Simulation summary

With r²SCAN, we obtain for C1 La3 O2 (space group Immm) a bulk modulus K of 117 GPa.

Calculations on Cu1 Ti1 Zn1 (space group P$\bar{6}$m2) with r²SCAN yield a bulk modulus K of 129 GPa.

Calculations on scheelite-type RbIO$_4$ with r²SCAN yield a bulk modulus K of 23 GPa.

With r²SCAN+rVV10, we obtain for Co1 Pd1 Te4 (space group C2/m) a bulk modulus K of 56 GPa.